Calculated properties

- Cs3NaMoWO8 (P3m1), -1% biaxial strain in the (0001) plane: GGA-PBEsol energy relative to the unstrained cell 0.797 meV/atom, mean in-plane stress, positive in tension -0.645 GPa
- orthorhombic BN (boron nitride) (Fmm2, #42), under biaxial strain of +2% in the (010) plane, other dimensions fixed: r2SCAN+rVV10 (remark: doubtful: two programs disagree under rev-vdW-DF2) energy relative to the unstrained cell 23.28 meV/atom